compound & space group & functional & result \\
\hline
calcium monocarbide & #71 & r2SCAN meta-GGA & volume per atom 17.4 Å³ per atom \\
Pd$_{2}$Sb & #225 & a learned potential, harmonic, on a structure that the potential relaxed and DFT didn't & MLIP-predicted lowest ω$_{opt}$(Γ) (< 0 if imaginary) 140 cm⁻¹; ω$_{max}$(Γ) (MLIP, no LO-TO splitting) 201 cm⁻¹; lowest phonon frequency at cell-doubling wavevectors from a machine-learning potential (negative if imaginary) 34 cm⁻¹; largest imaginary phonon frequency from a machine-learning potential (given as negative, 0 if none) -15 cm⁻¹; maximum phonon frequency (machine-learning potential) 205 cm⁻¹ \\
Ca$_{3}$YBC$_{5}$ & #6 & the Wannier-Mott model (on r²SCAN's masses and permittivity) & a$_{exc}$ (Wannier-Mott) 12.5 Å; exciton binding energy E$_{b}$ (Wannier–Mott model) 0.068 eV \\
YSiBr & #164 & r²SCAN+rVV10 & crystallographic density D$_{x}$ 4.44 g cm⁻³; decomposition energy ΔE$_{d}$ (compound minus competing phases) 4 meV per atom; cohesion energy 4.92 eV per atom; density of states at the Fermi level 0.22 per eV per atom \\